| crystal | space group | theory | average DOS within approximately ±0.2 eV of the Fermi level [states/eV per atom] |
|---|---|---|---|
| cubic YPt2 intermetallic | #227 | WC | 0.584 |